Computed values

Compound & Space group & Method & Calculated band gap [eV] \\
\hline
ordered Cs0.5Na1.5LaRuO6 & P-4m2, tetragonal & PBEsol+DMFT & 0.0 \\
Pb2Ru2YLaSi2 & P-1, triclinic & HSEsol & 0.0 \\